Calculated properties

NaPdAg6 [Fm-3m] was studied in r²SCAN, where its magnetic moment per atom equals 0.0 μB/atom.
Within r²SCAN, SrNi4Sn2 [I4/mcm] is found to have a magnetic moment per atom of 0.0 μB/atom.
LaPd2Si2 [I4/mmm] was studied in r2SCAN+rVV10, where its magnetic moment per atom equals 0.0 μB/atom.
CaTi3S6 [P-31m] was studied in r²SCAN (remark: the magnetic order is undecided), where its magnetic moment per atom equals 0.0 μB/atom.
Within GGA-PBEsol, SrAlO(BO3) [Pccn] is found to have a magnetic moment per atom of 0.0 μB/atom.
Within r2SCAN+rVV10, La4H11 [I4/mmm] is found to have a magnetic moment per atom of 0.0 μB/atom.
CdI2-type hafnium(IV) telluride was studied in r²SCAN, where its magnetic moment per atom equals 0.0 μB/atom.
Within r2SCAN+rVV10, Sn(NH2)2F2 [C2/m] is found to have a magnetic moment per atom of 0.0 μB/atom.
Within r2SCAN+rVV10, BaTh2Sb4Te2 [I4/mmm] is found to have a magnetic moment per atom of 0.0 μB/atom.
Within r²SCAN, K2NaCu3As2 [R-3m] is found to have a magnetic moment per atom of 0.0 μB/atom.
InAlO2 [I-42d] was studied in HSE, where its magnetic moment per atom equals 0.0 μB/atom.
Hf2PdH2 [I4/mmm] was studied in GGA-PBEsol, where its magnetic moment per atom equals 0.0 μB/atom.
AgTe2 [Pa-3] was studied in r²SCAN, where its magnetic moment per atom equals 0.0 μB/atom.
Within GGA-PBEsol, LaIrP [P2_13] is found to have a magnetic moment per atom of 0.0 μB/atom.
Within r²SCAN, AgO (argentic oxide) [R-3] (remark: the magnetic order is undecided) is found to have a magnetic moment per atom of 0.0 μB/atom.
ZrPtGe [F-43m] was studied in r²SCAN, where its magnetic moment per atom equals 0.0 μB/atom.
NaLu(SeO4)2 [C2/m] was studied in HSE, where its magnetic moment per atom equals 0.0 μB/atom.
Within r2SCAN+rVV10, Na2CuSbCl6 [R3] is found to have a magnetic moment per atom of 0.0 μB/atom.
Within r2SCAN+D4, Li3(NO2)(NO3)2 [P1] is found to have a magnetic moment per atom of 0.0 μB/atom.
Nb6SnTe [Pm-3] was studied in r²SCAN, where its magnetic moment per atom equals 0.0 μB/atom.
PbInI5 [I-4] was studied in r2SCAN+rVV10, where its magnetic moment per atom equals 0.0 μB/atom.
AgAlS2 [R3m] was studied in r2SCAN+rVV10, where its magnetic moment per atom equals 0.0 μB/atom.
Within r²SCAN, Ca4Al8TeSe15 [P2] is found to have a magnetic moment per atom of 0.0 μB/atom.
LiCuSn2 [P4/mmm] was studied in GGA-PBEsol, where its magnetic moment per atom equals 0.0 μB/atom.